Computed values

Q: What does Stillinger-Weber (force field) give for ordered Cd<sub>0.5</sub>Hg<sub>0.5</sub>Te (space group P3m1) (+1% biaxial strain in the (0001) plane)?
A: The lowest optical phonon at the zone centre (negative if imaginary) is 45.20 cm⁻¹.